Simulation summary

Within PBEsol (partly with r2SCAN force constants), beta-Ga₂O₃ (C2/m, monoclinic) (remark: the longest shear waves are probably too slow) is found to have a direction-averaged slow transverse sound speed of 3.08 km/s and a direction-averaged fast transverse sound speed of 3.97 km/s.